Calculated properties

With RPBE + a Boltzmann size-effect model, we obtain for IrO2 (space group P42/mnm) (averaged over orientations, single crystal with fully diffuse surfaces) (remark: not checked against measurements; its bulk resistivity comes from a calculation that missed its lab check) a thin-film resistivity at 295 K (5 nm thick) of 22.0 μΩ cm, a thin-film resistivity at 295 K (10 nm thick) of 16.3 μΩ cm, a thin-film resistivity at 295 K (20 nm thick) of 13.1 μΩ cm and a thin-film resistivity at 295 K (50 nm thick) of 11.2 μΩ cm.